First-principles data

Ag1 As4 Ca2 Zn3 (P-3m1, #164), neutral Ca vacancy, Ca-rich by r²SCAN => formation energy 4.56 eV
Ag1 Ba1 La1 Te3 (Cmcm, #63), neutral Te vacancy, Te-rich by r2SCAN+rVV10 => formation energy 3.22 eV
TiNiSi-type MnCoGe, neutral Co vacancy, Co-rich by r²SCAN => formation energy 0.89 eV
C1 Nb1 Ta1 (Pnma, #62), neutral C vacancy, C-rich by r²SCAN => formation energy 3.36 eV
Mo1 N8 Ti7 (P-43m, #215), neutral N vacancy, N-rich by r²SCAN => formation energy 0.85 eV
monoclinic ZrO2, neutral Zr vacancy, Zr-rich by r²SCAN => formation energy 15.08 eV
Hg1 Mo1 O4 (C2/c, #15), neutral O vacancy, O-rich by r2SCAN+U => formation energy 3.08 eV
Ba2 Ir3 O8 (C2/m, #12), neutral O vacancy, O-rich by r²SCAN => formation energy 3.07 eV
B16 Mg1 N16 (P3m1, #156), neutral N vacancy, N-rich by r²SCAN => formation energy 4.88 eV
Zn3(AsO4)2 (P21/c), neutral O vacancy, O-rich by r²SCAN => formation energy 2.54 eV
Fe1 Ga1 Ni1 (P-3m1, #164), neutral Fe vacancy, Fe-rich by r²SCAN => formation energy 0.08 eV
Be2GeTe4 (I-4), neutral Ge vacancy, Ge-rich by r2SCAN+rVV10 => formation energy 2.52 eV
Al1 As1 O20 Si2 Y8 (P1, #1), neutral O vacancy, O-rich by r²SCAN => formation energy 2.03 eV
Ba3 Cd1 Mg1 Sb2 Te2 (R3m, #160), neutral Te vacancy, Te-rich by r2SCAN+rVV10 => formation energy 4.34 eV
Mg3 S1 Se2 (Immm, #71), neutral Mg vacancy, Mg-rich by r2SCAN+rVV10 => formation energy 5.02 eV
Ru1 S1 Te1 (P2_13, #198), neutral Te vacancy, Te-rich by r2SCAN+rVV10 => formation energy 4.10 eV
As1 Ca1 Ir1 (Pnma, #62), neutral Ca vacancy, Ca-rich by r²SCAN => formation energy 2.67 eV
Ge5O(AsO4)6 (R-3), neutral O vacancy, O-rich by r²SCAN => formation energy 2.22 eV
SrBe2N2 (P4/mbm), neutral N vacancy, N-rich by r²SCAN => formation energy 3.80 eV
Ag2 Se1 (Cmcm, #63), neutral Ag vacancy, Ag-rich by r²SCAN => formation energy 0.14 eV
As1 Hg1 In1 Se1 (R3m, #160), neutral Se vacancy, Se-rich by r2SCAN+rVV10 => formation energy 1.91 eV
YTa3N6 (P21/m), neutral Ta vacancy, Ta-rich by r²SCAN => formation energy 7.27 eV
O9 Sb8 (R3m, #160), neutral Sb vacancy, Sb-rich by r2SCAN+rVV10 => formation energy 1.32 eV
Hg1 In4 Se8 Zn1 (F-43m, #216), neutral In vacancy, In-rich by r2SCAN+rVV10 => formation energy 3.93 eV